Computed values

gas-phase dissociative ionization e⁻ + MnCp(CO)(N2) → MnCp(N2)⁺ + CO + 2 e⁻
functional: r2SCAN-D4//ωB97X-D3(BJ)
remark: not checked against measurements; a ground state's spin is unsure
E_th (thermochemical, 0 K): 7.70 eV

gaseous Mg(OH)(dmap), name: (1-dimethylamino-2-propoxo)(hydroxo)magnesium
functional: ωB97X-D3(BJ)
Hirshfeld charge of the magnesium atom: 0.60 e
sum of Hirshfeld atomic charges over the OH ligand: -0.41 e
Hirshfeld charge on the 1-dimethylamino-2-propoxo ligand: -0.19 e

gas-phase ligand-exchange reaction MoO(CH3)2Cl2 + Al(CH3)3 → MoO(CH3)3Cl + Al(CH3)2Cl
functional: transition-state theory with Eckart tunneling on r2SCAN-D4//ωB97X-D3(BJ) (ωB97X-V for some structures)
remark: not checked against measurements; overstated, as the saddle lies below the reactants
log10 k_HPL at 100 °C (k in cm³/molecule/s): -12.8
log10 k_HPL at 200 °C (k in cm³/molecule/s): -13.5
log10 k_HPL at 300 °C (k in cm³/molecule/s): -13.8
log10 k_HPL at 400 °C (k in cm³/molecule/s): -14.1

ferroelectric lithium metatantalate (space group R3c, no. 161), Pd_Li center
functional: DFT (r2SCAN)
distance between Pd and its nearest neighbor O in the 0 charge state: 2.13 Å
displacement of Pd from the lattice site in charge state 0: 0.12 Å
distance between Pd and its nearest neighbor O in the -1 charge state: 2.06 Å
displacement of Pd from the lattice site in charge state -1: 0.74 Å

amorphous Ga2O3, Ga atom (with a share of the trapped electrons; neighbours O at 1.93, 1.99, 2.00 and 2.01 Å; nearest metal Ga at 2.54 Å; 2.54 Å from the defect) at interstitial H (charge -1; as a hydroxyl; nearest metals Ga at 2.4 Å, Ga at 2.5 Å, Ga at 2.7 Å, Ga at 2.7 Å and Ga at 2.8 Å)
functional: DFT (r2SCAN)
remark: such values missed their lab check; a learned potential made the glass; metals trap two of the electrons
C_Q(⁷¹Ga): 21.9 MHz
quadrupolar asymmetry parameter η_Q: 0.67

gaseous Ni(OH)(hfac), name: (hexafluoroacetylacetonato)(hydroxo)nickel
functional: ωB97M-V without VV10//ωB97X-D3(BJ)
remark: not checked against measurements
isotropic static electronic polarizability: 15.5 Å³

amorphous Ga-Zn oxide (Ga:Zn = 1:2), O atom (bonded to 1 Ga and 3 Zn at 1.92 to 2.09 Å), defect-free, quenched sample 3
functional: r2SCAN with semicore states
remark: such values missed their lab check; a learned potential made the glass
¹⁷O quadrupolar coupling constant C_Q: -3.68 MHz

CaF2 (space group Fm-3m), vacancy of F next to interstitial H, charge 0, Td symmetry, local vibrational mode: the only one, 3-fold degenerate
functional: HSE06 at r2SCAN's lattice
remark: the H fills the vacancy
ω_harm: 958 cm^-1

pristine GaN(10-10), ordered monolayer of the carboxylic acid C12H24O2 (R-COOH → RCOO* + H*, R = undecyl, H* on a surface anion), molecules packed at 4.06 per nm², 2 to a cell
functional: r2SCAN+rVV10 on rev-vdW-DF2 geometries
remark: this kind of calculation missed its lab check; such changes were mostly too negative
coating-induced work function change Δφ from the vacuum level shift under flat-band conditions: -0.79 eV

surface reaction MoF5(a) → MoF4(a) + F(a) on the Si termination of tetragonal MoSi2(112) in the presence of 14.5 preadsorbed F atoms per nm², periodic surface cell of 1.24 square nanometres
functional: harmonic transition-state theory on optB88-vdW//rev-vdW-DF2
remark: the same calculation in rev-vdW-DF2 missed its lab check on clean surfaces' barriers; the surface itself rearranges; the layer rearranges into a lower form than its reference; an adsorbed state may be short-lived; it may split as it lands; the layer has a lower arrangement that the search missed; counts from the reactant's rearranged layer; the top may be too high, as its layer is in a higher form than the reactant's; may include a further rebuilding of the surface; may be too fast, as any rise to the separated fragments isn't counted
log10 of the forward rate coefficient in s⁻¹ at 200 °C: -6.4
log10 of the forward rate coefficient in s⁻¹ at 300 °C: -3.5
log10 of the forward rate coefficient in s⁻¹ at 400 °C: -1.5

V_O–F complex near the a-Al2O3/a-InGaZnO4 interface, z = 6.4 Å into amorphous InGaZnO4, with z = 0 at interface 1
functional: hybrid DFT (HSE06)
remark: one site in one model; the defect moves or rebonds away from this site; a lower structure may be missing; not checked against measurements
binding energy relative to interstitial F 6.3 Å into amorphous InGaZnO4, bound positive, Fermi level at the amorphous InGaZnO4 valence band edge: 0.62 eV
E_b(F) referenced to F interstitial 6.3 Å inside a-InGaZnO4, bound > 0, E_F = midgap of a-InGaZnO4: 0.62 eV

silicon-doped 2H-WSe2 (P63/mmc) at a doping level of 6.7×10²⁰ atoms/cm³ (2.08% Se-site substitution), neutral dopants periodically arranged in the layered bulk, cell fixed to the undoped r2SCAN+rVV10 one, spin-orbit interaction omitted
functional: TASK on r2SCAN+rVV10 geometries
remark: not checked against measurements
calculated mean Si p-like gap-state energy above the VB edge: 0.86 eV
calculated Si p in-gap band minimum above the valence-band edge: 0.81 eV
calculated E_top(Si p gap level) − E_VBM: 0.99 eV
occupancy of the Si p level in the band gap: 0.0 %
Si-projected weight of the Si p-derived gap state: 27 %

C-doped GaAlAs2 (P-4m2, 1.4×10²¹ cm⁻³, 6.25% of As sites substituted), ordered alloy supercell, periodic charge-neutral doping, pristine r2SCAN lattice constants, SOC not included
functional: HSE06 on r2SCAN geometries
remark: not checked against measurements
E_VBM − E_F (pristine host, rigid bands, equal hole concentration): 0.292 eV
rigid-band density of states at the Fermi level of the undoped host at the same hole concentration: 7.4e+21 per eV per cm³

SiH3SiHSiH3 on tetragonal WSi2(112), Si-terminated, precovered with N(CH3)2 (4.0 nm⁻²), periodic surface cell of 1.24 square nanometres
functional: optB88-vdW//rev-vdW-DF2
remark: the same calculation in rev-vdW-DF2 missed its lab check on clean surfaces
formation energy relative to SiH4(g) and H2(g): -0.20 eV
shift in adsorption energy vs. the clean surface (positive if weaker): 0.96 eV

zinc telluride, Ga_Zn center, charge state +1, free-carrier scattering neglected, defect concentration 1 × 10²⁰ cm⁻³, T = 300 K, RTA
functional: PBEsol (partly with r2SCAN force constants) + T-matrix and Boltzmann transport
remark: the same calculation in r2SCAN missed its lab check on dopants that give free carriers; the defect's scattering is probably a little low
phonon frequency at 50% thermal conductivity accumulation: 0.90 THz
phonon mean-free-path threshold below which 50% of heat conduction occurs: 560 nm

triclinic ordered GeSe0.75S0.25 (space group P-1, no. 2), I_S center, chemically ordered alloy
functional: hybrid DFT (HSE06)
remark: a further charge may be stable; this method missed its lab check
highest stable charge q: 1 e
lower limit of the stable charge states: 0.00 e